Calculated properties

| Formula | System | Method | Remark | 0/-1 CTL relative to the Si₀.₅Ge₀.₅ VBM [eV] | -1/-2 CTL relative to the Si₀.₅Ge₀.₅ VBM [eV] |
|---|---|---|---|---|---|
| near-interface V_Si at SiO₂/relaxed Si₀.₅Ge₀.₅(001) | 8.9 Å from interface 2 on the Si₀.₅Ge₀.₅ side, at a site with 2 Ge and 2 Si nearest neighbours | TASK | one site in one model; not converged with the cell's size; the same calculation in HSE06 missed its lab check | 0.19 | 0.34 |